Calculated properties

r²SCAN run on MoCr2Ir5 (Fmm2) finished: Néel temperature T_N = 680 K, maximum magnon velocity = 110 km/s
r²SCAN run on MnAlO3 (P-1) finished: Néel temperature T_N = 86 K, T_ord (mean field) = 228 K, T_CW = -219 K
r²SCAN run on GdZnAsO (P4/nmm) finished: Néel temperature T_N = 2.1 K
r²SCAN run on SrGdCrO4 (I4mm) finished: Néel temperature T_N = 150 K, lowest magnon velocity = 0.04 km/s
r²SCAN run on Zr2CoNi (P21/m) (remark: The state that began with all its spins parallel has lost its moments, and lies 6.1 meV per spin above this order in r2SCAN, which is far less than parallel spins do in the model. So its spins don't follow the model, and none of these values can be relied on) finished: Néel temperature T_N = 196 K, T_ord (mean field) = 257 K, T_CW = -70 K, bandwidth of the spin-wave dispersion = 236 meV, maximum magnon velocity = 68 km/s
r²SCAN run on Ti2CrAl (P4/mmm) finished: Néel temperature T_N = 459 K, maximum magnon velocity = 46 km/s
r²SCAN run on Sr3YCr2O8 (P1) finished: Néel temperature T_N = 63 K, T_ord (mean field) = 179 K, T_CW = -142 K, bandwidth of the spin-wave dispersion = 53 meV, maximum magnon velocity = 20 km/s, lowest magnon velocity = 2.5 km/s
r²SCAN run on TaFeGe (Pnma) finished: Néel temperature T_N = 561 K, maximum magnon velocity = 30 km/s